{"compound": "Co(0001) (clean surface)", "system": "ordered monolayer of the thiol C11H24OS (R-SH → RS* + ½ H2, R = 11-hydroxyundecyl), 1-molecule cell, 4.76 molecules/nm²", "method": "rev-vdW-DF2", "remark": "not checked against measurements; uncertain by about 0.2 μB", "m_spin(coated FM slab) − m_spin(uncoated FM slab) [μB per molecule]": -0.6}